DFT results

r²SCAN+rVV10 run on rock-salt barium telluride finished: electron effective mass for density of states calculations = 0.96 m0, electron effective mass in the lightest direction = 0.38 m0, electron effective mass in the heaviest direction = 0.38 m0, CB to CB+1 separation ΔE at the CBM k-point = 3.10 eV, density of states effective mass of holes m_dh = 1.60 m0, smallest principal effective mass of holes = 0.64 m0
r²SCAN, averaged at 300 K run on Tl4SiO4 (I41/a) finished: direction-averaged hole mass = 1.58 m0